Simulation summary

monoclinic InGa2Al2Sb5 in Cm, Si_{Ga} (site 1 of 2), 1 of 6 replaced by HSE06 (remark: doubtful: it includes the strain energy of another functional's geometry) -> ΔE_sub 1.8 eV